Simulation summary

| Compound | Space group | Theory | Result |
|---|---|---|---|
| CaIn5O8 | F-43m | r²SCAN | bulk modulus K 139 GPa |
| Cu2ZrIn | P63/mmc | r²SCAN | E_f -0.28 eV atom⁻¹ |
| V5Si3N | P6_3/mcm | r²SCAN | Re(ε) at 633 nm 0.52; ε″(633 nm) 18 |
| PON | Cc | r2SCAN+SOC | valence-band spin-splitting energy 2 meV; spin splitting Δ_CB 0.00 meV |
| BaZr(PO4)2 | P-3m1 | r²SCAN | principal EFG component V_zz at the Ba site -1.88 ×10²¹ V/m²; barium electric field gradient (EFG) asymmetry parameter 0.00; unsigned quadrupole coupling constant (QCC) of Ba 10.7 MHz; highest-frequency Ba NQR line 5.36 MHz; principal EFG component V_zz at the Zr site -4.10 ×10²¹ V/m²; zirconium electric field gradient (EFG) asymmetry parameter 0.00 |
| Fe3O2F4 | Pm | HSE06 | calculated minimum direct band gap 1.89 eV |
| LaY2Si4 | Immm | r²SCAN | bulk resistivity times mean free path along the axis where the product is largest 52.2 ×10⁻¹⁶ Ω m² |
| Ba2Mg3Zn4 | Cmce | r²SCAN | orbital-resolved DOS at E_F for Ba 5d (eV⁻¹ per Ba atom) 1.04; orbital-resolved DOS at E_F for Zn 3d (eV⁻¹ per Zn atom) 0.006 |